Simulation summary

| compound | space group | theory | result |
|---|---|---|---|
| Cl2 P1 | P-1 | r2SCAN+D3(BJ) | hole mass (harmonic mean over directions) 1.330 m_e |
| GaAlBSb3 | Cm | MS0 | mean electron effective mass 0.22 electron masses |